Computed values

At the vdW-DF2 level, tetragonal Ni4Au3 (#139) shows a mean density of states in a window of roughly ±0.2 eV centred on EF of 1.165 states/eV per atom, a DOS spin polarization near EF of -67.51 % and a largest atomic spin magnetic moment of 0.484 Bohr magnetons.